DFT results

| Crystal | Space group | Method | Result |
|---|---|---|---|
| monoclinic Ba2Ag2Cu2Se3S | Cm, monoclinic | HSE06 | average Se nearest-neighbor distance 2.298 Å; average S nearest-neighbor distance 2.176 Å |
| monoclinic Rb3NbSeSTe2 | Cm, monoclinic | HSE06 | average Se nearest-neighbor distance 2.376 Å; average S nearest-neighbor distance 2.226 Å |
| SrAs2Se3S | P1 | r2SCAN | average Se nearest-neighbor distance 2.412 Å |
| monoclinic Rb2BaCd2SeS3 | Cm, monoclinic | HSE06 | average Se nearest-neighbor distance 2.580 Å; average S nearest-neighbor distance 2.583 Å |
| orthorhombic Ba2Sc2Cu2TeSe5 | Amm2, orthorhombic | r2SCAN | average Se nearest-neighbor distance 2.442 Å |
| monoclinic SbSe2 | C2/m, monoclinic | HSE06+D3 | average Se nearest-neighbor distance 2.466 Å |
| monoclinic Ba2Ag2Cu2SeS3 | Cm, monoclinic | HSE06 | average Se nearest-neighbor distance 2.298 Å; average S nearest-neighbor distance 2.179 Å |
| orthorhombic Sr2Te5Se | Cmm2, orthorhombic | HSE06 | average Se nearest-neighbor distance 2.587 Å |
| triclinic Y6Ga2Se9S3 | P1, triclinic | HSE06 | average Se nearest-neighbor distance 2.487 Å |
| orthorhombic Ta4GaTe2Se2S4 | Imm2, orthorhombic | r2SCAN | average Se nearest-neighbor distance 2.410 Å |
| Ga2Te4Se | C2/m | r2SCAN+D3(BJ) | average Se nearest-neighbor distance 2.855 Å; average Te nearest-neighbor distance 2.612 Å |
| orthorhombic BaScCuTe2Se | Cmc2_1, orthorhombic | r2SCAN | average Se nearest-neighbor distance 2.420 Å |
| triclinic Cs4Te3Se3 | P1, triclinic | r2SCAN | average Se nearest-neighbor distance 2.568 Å |